{"compound": "diamond cubic Si", "space_group": "Fd-3m", "system": "Ga on Si's site next to a vacancy of Si, net spin 1 μB at charge 0 and 2 μB at charge -1", "method": "HSE06", "remark": "the spin is unsure", "mass-weighted lattice relaxation ΔQ between the 0 and -1 charge states [amu^½ Å]": 3.27, "maximum atomic displacement between charge states 0 and -1 [Å]": 0.22}
{"compound": "H interstitial in amorphous Ga-Zn-O (Ga:Zn = 1:1)", "system": "32 sampled electron trap sites, EF at the CBM", "method": "DD-PBE0", "remark": "a learned potential made the glass", "fraction of sites with thermodynamically stable charge state -1 [%]": 94, "fraction of sites with thermodynamically stable charge state +1 [%]": 6}
{"compound": "CoSi", "space_group": "P213", "system": "free-standing 0.44 nm thick (100) film, 8 atomic layers, both faces Co/Si-terminated and cut 1.32 Å above the next Co/Si layer, 300 K, current along the less conductive in-plane <100> axis, by projection on atomic spheres", "method": "r²SCAN", "remark": "magnetic here, unlike the bulk, perhaps spuriously; functionals differ widely on its moments", "layer-resolved ballistic conductance fraction (layer 7 from the top, Co plane) [%]": 16.5, "layer-resolved ballistic conductance fraction (layer 8 from the top, Si plane) [%]": 4.2}
{"compound": "a-HfO₂ with an OH site density of 6.7 sites/nm²", "system": "reaction O-[C6H11]* + Hf(NMe2)4 → O-Hf(NMe2)3* + [C6H11]NMe2 (Hf(NMe2)4 = tetrakis(dimethylamido)hafnium) at a full inhibitor layer of 3-hexyne (bound by hexyne + H* → C6H11*; 2.5 per nm²), 1.19 nm² periodic slab model", "method": "r2SCAN+rVV10", "remark": "not checked against measurements; an unconfirmed saddle; one patch of a glass that a learned potential made", "ΔETS (vs. separated reactants) [eV]": 0.63, "barrier height measured from the adsorbed state [eV]": 1.40}
{"compound": "the gas-phase dissociation GeF4(OMe2)⁺ (in loosely held pieces) → GeF4 + Me2O⁺", "method": "ωB97M-V//ωB97X-D3(BJ)", "remark": "not checked against measurements", "ΔE_diss(0 K) [eV]": 0.18}
{"compound": "Pca2₁ Hf₀.₅Zr₀.₅O₂ with 3.12% Ba on cation sites, compensated by vacancies on 1.56% of O sites", "system": "(111)-oriented film, ε = 0% (biaxial), one Zr₁₆Hf₁₅BaO₆₃ special quasirandom structure, monodomain, x1 along the long cell axis, x3 along P referenced to fluorite", "method": "r²SCAN", "remark": "not checked against measurements", "piezoelectric coefficient e33 [C/m²]": -1.37, "piezoelectric coefficient e31 [C/m²]": -1.85, "piezoelectric coefficient e32 [C/m²]": -1.79, "piezoelectric coefficient e15 [C/m²]": -0.31, "piezoelectric coefficient e24 [C/m²]": 0.59}
{"compound": "interstitial B at the coincidence interface of RuAl(110) with N-terminated TiN(111)", "system": "one solute atom per 1.64 nm², matched at 13:21 surface cells, rotated by 11.3°, TiN strained by 1.7% and -1.2%", "method": "RPBE", "remark": "the same calculation in r2SCAN missed its lab check; an idealized interface, with no sites tried inside the TiN", "Rice-Wang strengthening energy per solute atom (positive = strengthening, negative = embrittling), solute remaining on the RuAl surface [eV]": -0.11}
{"compound": "the gas-phase protolysis SiCl(CH3)3 + N2H4 → Si(CH3)3(NHNH2) + HCl", "method": "transition-state theory with Eckart tunneling on ωB97M-V//ωB97X-D3(BJ)", "remark": "this method missed its lab check on rates", "base-10 logarithm of the limiting high-pressure rate constant k∞ in cm³ molecule⁻¹ s⁻¹ at 100 °C": -24.9, "base-10 logarithm of the limiting high-pressure rate constant k∞ in cm³ molecule⁻¹ s⁻¹ at 200 °C": -22.7, "base-10 logarithm of the limiting high-pressure rate constant k∞ in cm³ molecule⁻¹ s⁻¹ at 300 °C": -21.3, "base-10 logarithm of the limiting high-pressure rate constant k∞ in cm³ molecule⁻¹ s⁻¹ at 400 °C": -20.3}
{"compound": "non-crystalline In–Ga–Zn oxide with [In]:[Ga]:[Zn] = 1:1:2", "system": "O atom (bonded to 2 Ga and 1 Zn; to 1 Ga and 2 Zn without the defect; 3.24 Å from the defect) at an O vacancy (charge +2; the missing O was bonded to 2 In and 2 Zn; nearest metals Zn at 2.0 Å, In at 2.4 Å, In at 2.4 Å, Zn at 3.0 Å and Ga at 3.4 Å)", "method": "r²SCAN", "remark": "not checked against measurements; a learned potential made the glass; includes a lasting rearrangement of the glass; without the cell's charged background, about 0.2 eV higher per unit of positive charge; with the core hole its sign may differ", "O 1s binding energy shift in the initial-state approximation, relative to the O mean in the pristine film [eV]": 0.12, "initial-state oxygen 1s core-electron binding energy minus that of the same atom without the defect [eV]": 0.78}
{"compound": "a-SiO_x with x = 1.75 (simulation cell: Si₄₀O₇₀)", "system": "reaction Si-O + H2O → Si-OH + H-O of one molecule with one Si-O bond, attack at the Si of one SiO4 unit, 1.62 Å bond taken as typical, leaving O shared by 2 Si with a bridging angle of 127°", "method": "rev-vdW-DF2 on r2SCAN+rVV10 geometries", "remark": "barely checked against measurements; the glass is a bond-switching model; probably about 0.2 eV too low, to judge by coupled cluster on molecules", "barrier height ΔE‡ relative to the infinitely separated molecule and glass [eV]": 1.24, "transition-state energy above the molecule's lowest state beside the bond [eV]": 1.59}
{"compound": "TiI₄(ads) + AlI₂(ads) → AlI₃(ads) + TiI₃(ads) on Al-terminated γ-TiAl(110)", "method": "harmonic transition-state theory on rev-vdW-DF2", "remark": "this method missed its lab check on barriers; an adsorbed state has a lower form, perhaps behind a barrier; the path may rise further; a lower minimum lies just before the saddle; only an estimate, as no saddle converged; a reactant or product has no intact minimum; further bonds break past the saddle", "log10 of the forward rate constant in s⁻¹ at 200 °C, per site at unit coverages": 12.2, "log10 of the forward rate constant in s⁻¹ at 300 °C, per site at unit coverages": 12.2, "log10 of the forward rate constant in s⁻¹ at 400 °C, per site at unit coverages": 12.2}
{"compound": "gaseous BMe(NMe2)", "system": "name: (dimethylamido)(methyl)boron", "method": "B2GP-PLYP-D3(BJ)//ωB97X-D3(BJ)", "remark": "not checked against measurements; more diffuse functions might bind the anion more; the ion is at best metastable", "adiabatic electron affinity Eea [eV]": -0.20, "vertical photodetachment energy of the anion [eV]": 0.01}
{"compound": "dissociative ionization of gaseous N₂H into N₂ + H⁺ + 2 e⁻ by electron impact", "system": "parent molecule: diazenyl radical", "method": "ωB97M-V//ωB97X-D3(BJ)", "remark": "not checked against measurements; the neutral has a lower form", "thermodynamic threshold energy at 0 K [eV]": 13.16}
{"compound": "intermediate of the gas-phase ligand exchange TiCpCl3 + AlH3 → TiHCpCl2 + AlH2Cl", "system": "on the singlet surface, new bonds made with the old ones still present", "method": "PW6B95-D3(BJ)//ωB97X-D3(BJ)", "remark": "not checked against measurements", "ΔH(298 K) relative to separated reactants [kJ mol⁻¹]": -98.4}
{"compound": "the gas-phase dissociative ionization e⁻ + MoCl3I → MoCl2I⁺ + Cl + 2 e⁻", "method": "PBE0-D3(BJ)//ωB97X-D3(BJ)", "remark": "not checked against measurements", "thermodynamic threshold energy at 0 K [eV]": 12.15}
{"compound": "12.5% Ge-substituted polar orthorhombic ZrO₂ (space group Pca21), clustered dopant configuration", "system": "Zr₂₈Ge₄O₆₄ cell at its equilibrium lattice parameters", "method": "r2SCAN+rVV10", "remark": "not checked against measurements", "a lattice parameter [Å]": 5.310, "unit-cell dimension along the b axis [Å]": 5.004, "c [Å]": 5.047}
{"compound": "alpha-Al2O3", "space_group": "R-3c", "system": "interstitial H, in its lowest form at each charge", "method": "r²SCAN", "remark": "not checked against measurements", "(+/-) level relative to the valence band maximum [eV]": 4.64, "d(ET − EV)/dp, +1/-1 level [meV/GPa]": 6, "rate of change with pressure of EC − ET for the (+1/-1) level [meV/GPa]": 43}
{"compound": "beta-Ga₂O₃", "system": "N–Cl defect pair (NO–ClO), charge 0, on the O site with 3 Ga at 1.84 to 1.94 Å and the O site with 4 Ga at 1.87 to 2.07 Å, atom: Cl with 3 Ga at 2.23 to 2.44 Å and 2 O at 2.82 Å, part of the defect", "method": "r²SCAN", "QTAIM atomic charge of Cl in the ground state [e]": -0.65}
{"compound": "gaseous TiCl3(NCO)⁻", "system": "doublet, anion of: trichloro(isocyanato)titanium", "method": "ωB97X-D3(BJ)", "Ti(center)–Cl(ligand) distance [Å]": 2.282, "d(Ti–N) [Å]": 1.976, "smallest ∠(Cl–Ti–Cl) [degrees]": 106, "largest Cl–Ti–Cl bond angle [degrees]": 113, "Cl-Ti-N bond angle (min.) [degrees]": 104, "largest Cl–Ti–N bond angle [degrees]": 112}
{"compound": "saddle point for the gas-phase MoOF₄ + N₂H₄ → MoO(NH₂NH)F₃ + HF protonolysis reaction", "system": "S = 0 pathway", "method": "ωB97X-D3(BJ)", "bond-forming H···F distance [Å]": 1.16, "Mayer bond order of the forming H-F bond": 0.49}
{"compound": "Al(111) (clean surface)", "system": "O atom (bonded to 3 Al of the surface; one of 3 alike) of reacted O3 (split into 3 × O (on Al)), coverage 0.91 × 10¹⁴ cm⁻²", "method": "RPBE ΔSCF on r2SCAN+rVV10 geometries", "remark": "its lab check passed, but had no case like this; other products may be lower", "O 1s binding energy (referenced to the Fermi level, calibrated to one measured line) [eV]": 531.04}
{"compound": "an isolated pair of neutral Na and Ag atoms", "system": "lowest electronic state found, relative to the separate atoms", "method": "scalar-relativistic CCSD(T)", "remark": "not checked against measurements", "interatomic potential at 0.5 Å [eV]": 1011.6, "interatomic potential at 0.6 Å [eV]": 571.4, "interatomic potential at 0.7 Å [eV]": 342.3, "interatomic potential at 0.8 Å [eV]": 214.5, "interatomic potential at 0.9 Å [eV]": 138.6, "interatomic potential at 1 Å [eV]": 90.72}
{"compound": "A15 Mo₃Ge", "system": "after r2SCAN structural relaxation", "method": "LAK + Boltzmann transport with a constant mean free path", "remark": "not checked against measurements", "transverse ordinary magnetoresistance Δρ/ρ0 (three-axis mean, B × mean free path = 100 T·nm) [%]": 2.1, "transverse ordinary magnetoresistance Δρ/ρ0 (three-axis mean, B × mean free path = 1000 T·nm) [%]": 37, "ordinary (orbital) longitudinal magnetoresistance averaged over three axes at a field–mean-free-path product of 100 T nm [%]": 0.31, "ordinary (orbital) longitudinal magnetoresistance averaged over three axes at a field–mean-free-path product of 1000 T nm [%]": 3.1}
{"compound": "gaseous GaMe2(NH2)⁺", "system": "doublet, cation of: amidodimethylgallium", "method": "ωB97X-D3(BJ)", "Ga(center)–C(ligand) distance [Å]": 1.929, "d(Ga–N) [Å]": 2.088, "C-Ga-C bond angle [degrees]": 151, "C–Ga–N angle [degrees]": 104}
{"compound": "EtSH adsorbed on fluorinated anatase TiO2(101), with 5.2 terminal F and 5.2 bridging F per nm²", "system": "coverage 0.86 per nm², intact", "method": "r2SCAN+rVV10", "remark": "not checked against measurements; the gap nearly closes, so it's sensitive to the cell and method", "adsorption energy (negative if bound) [eV]": -0.36}
{"compound": "bare Mo(110) slab", "system": "phenylphosphonic acid adsorbed, 1.12 nm² periodic slab model", "method": "optB88-vdW//r2SCAN+rVV10", "remark": "not checked against measurements", "energy of molecular adsorption, with negative values meaning bound [eV]": -3.56}
{"compound": "gas-phase reaction AlF3(py) → AlF3 + pyridine", "system": "py: pyridine", "method": "a collision-limit estimate on PBE0-D3(BJ)", "remark": "not checked against measurements", "upper-bound log10 k(p→∞) at 200 °C, with k in s⁻¹": -2.1, "upper-bound log10 k(p→∞) at 300 °C, with k in s⁻¹": 1.4, "upper-bound log10 k(p→∞) at 400 °C, with k in s⁻¹": 3.8}
{"compound": "β-Si₃N₄", "system": "Nb atom occupying a Si lattice site (NbSi), each chemical potential set to the energy per atom of the pure element", "method": "r2SCAN with HSE06 band edges", "remark": "not checked against measurements", "ΔHf (EF = E_VBM + Eg/2) [eV]": 2.81, "q minimizing the formation energy E_f(q) at EF = Eg/2 above the VBM [e]": 0.00}
{"compound": "amorphous In-Ga-O with In:Ga = 1:2", "system": "Ga atom (bonded to 4 O; 3.41 Å from the defect) at an O vacancy (charge 0; the missing O was bonded to 2 In and 1 Ga; nearest metals Ga at 1.6 Å, In at 1.9 Å, In at 2.4 Å, Ga at 3.0 Å and Ga at 3.4 Å)", "method": "HSE06 on r2SCAN geometries", "remark": "such values missed their lab check; a learned potential made the glass", "C_Q(⁷¹Ga) [MHz]": 17.2}
{"compound": "the gas-phase ion-pair formation e⁻ + PClBr2 → PBr2⁺ + Cl⁻ + e⁻", "method": "B2GP-PLYP-D3(BJ)//ωB97X-D3(BJ)", "remark": "not checked against measurements", "thermodynamic threshold energy at 0 K [eV]": 8.02}
{"compound": "W", "space_group": "Im-3m", "system": "interstitial H, most stable site, H next to 4 W, H taken from H2 gas", "method": "r²SCAN", "solution energy without ZPE correction [eV]": 0.94, "E_sol (with ZPE) [eV]": 1.07}
{"compound": "H interstitial in amorphous In-Ga-O (In:Ga = 2:1)", "system": "q = -1, d(H–In) = 1.79 Å, 1.80 Å, d_min(H···O) = 2.39 Å", "method": "r²SCAN", "remark": "a learned potential made the glass; this method's wavenumbers just missed their lab check", "harmonic ν_max of H [1/cm]": 1946, "Bader charge on H [e]": -0.42}